DFT results

r2SCAN+rVV10 predicts that the reaction SiH4(g) → SiH3* + H* (dissociative adsorption; SiH3 goes to the As atom and H to the Ga atom) at the two atoms of one dimer (bare Ga and bare As) on clean GaAs(001)-c(4×4)α surface (central member of a block of dimers, supercell area 1.28 nm²) has a length of the new Si-As bond in the product of 2.36 Å and a length of the new H-Ga bond in the product of 1.55 Å.
optB88-vdW//rev-vdW-DF2 gives the bond scission of adsorbed BHF2 that gives BHF* and F* on iridium (211) (remark: the same calculation in rev-vdW-DF2 missed its lab check; only an estimate, as no saddle converged) an activation barrier from the adsorbed reactant of 0.40 eV and an energy of the transition state relative to the gas-phase reactant of 0.12 eV.
RPBE-D3//r2SCAN+rVV10 predicts that EtOH adsorbed on fluorinated rutile TiO2(110), with 5.2 terminal F and 5.2 bridging F per nm² (intact molecule, surface coverage 0.87 nm^-2) (remark: not checked against measurements; depends on the slab's thickness; the surface is metastable, as it has a lower form) has an adsorption energy (negative if bound) of -0.34 eV.
HSE06 on r2SCAN+rVV10 geometries gives polar orthorhombic (Pca21) Hf0.5Zr0.5O2 with Al on 6.25% of the cation sites, Ga on 6.25% of the cation sites and compensating vacancies on 3.12% of the O sites (stress-free, one quasi-random Hf14Zr14Al2Ga2O62 cell, uniform polarization reversal through the tetragonal structure) (remark: not checked against measurements; the polar phase is strongly distorted; the tetragonal structure is distorted; the reversed state isn't stable) a barrier to reach the tetragonal phase of 13.6 meV per formula unit.
PBEsol with spin-orbit coupling predicts that the SnS monolayer (SnS structure type) (+4% uniaxial zigzag strain, no in-plane Poisson relaxation, optimization started from the polar phase) (remark: not checked against measurements; the polar form is unstable; another form is lower than the polar one) has a valence band maximum relative to the vacuum above (at 0.80 of the way from Γ to Y) of -4.598 eV and a conduction band minimum relative to the vacuum above (at 0.80 of the way from Γ to X) of -3.541 eV.
HSE06 ΔSCF on r2SCAN+rVV10 geometries predicts that an O atom (in C5H7O2; bonded to C, and to Ga of the surface; one of 2 alike) of reacted acetylacetone (enol) (split into C5H7O2 (on Ga) and H (on O)) on beta-Ga2O3 (010) (clean surface) (adsorbed at an areal density of 0.73/nm²) (remark: not checked against measurements; the surface is metastable, as it has a lower form; other products may be lower) has a core-level O 1s binding-energy shift (relative to O bonded to C in gaseous Hacac) of 1.10 eV.
rev-vdW-DF2//r2SCAN+rVV10 gives the reaction N-H* + B2H6 → N-B2H5* + H2 on a-Si3N4 surface bearing 4.3 NH2 groups and 4.3 NH groups per nm² (supercell area of 1.16 nm²) (remark: r2SCAN+rVV10 missed its lab check on barriers; a higher saddle may lie on the way; its edge-sharing tetrahedra may be unusually reactive; one patch of a glass that a learned potential made; other bonds change too; the saddle may be that of another motion; the slab has a lower form) an activation barrier (from the adsorbed state) of 1.88 eV and a transition-state energy (relative to the separated reactants) of 1.51 eV.
ωB97M-V/C-PCM//B3LYP-D4 gives the aqueous cleavage of the Zn-O bond of Zn(OH)(H2O)2-OZn(OH)(H2O)2 (a cluster model of an oxide of In, Ga, Zn or Sn, such as IGZO or ITO) by F⁻ (3 added explicit waters, c(etchant) = 1 mol/L, via initial addition of the new group to the metal) (remark: this method missed its lab check; the change with temperature is unreliable; the metal has fewer neighbors than in many solids, so may react far more easily than its film; the metal may hold too few waters; ωB97M-V's barriers on metals are below measured ones; forms with a further bridge, which can be much lower, were left out) a log10 of the Eyring rate per bond in s⁻¹ (80 °C, 1 mol/L of etchant) of 7.5.